r²SCAN-D4//ωB97X-D3(BJ) run on gaseous Zr(NH2)2(NMe2), name: diamido(dimethylamido)zirconium (remark: not checked against measurements) finished: VIE = 5.56 eV, adiabatic ionization energy = 5.53 eV, adiabatic electron affinity EA_ad = 0.01 eV, first VDE of the corresponding monoanion = 0.22 eV
r²SCAN-D4//ωB97X-D3(BJ) run on gaseous C6F6, name: hexafluorobenzene (remark: this method's mean absolute error is over its lab check's limit) finished: VIE = 9.72 eV, adiabatic electron affinity EA_ad = 0.64 eV
r²SCAN-D4//ωB97X-D3(BJ) run on gaseous Rh(C5Me5), name: (pentamethylcyclopentadienyl)rhodium (remark: not checked against measurements) finished: VIE = 5.60 eV, adiabatic ionization energy = 5.43 eV, electron affinity (vertical) = 0.73 eV, adiabatic electron affinity EA_ad = 0.76 eV, first VDE of the corresponding monoanion = 0.79 eV
PBE0-D3(BJ)//ωB97X-D3(BJ) run on gaseous PMe2(SMe), name: (methanethiolato)dimethylphosphine (remark: not checked against measurements) finished: VIE = 8.31 eV, adiabatic ionization energy = 7.53 eV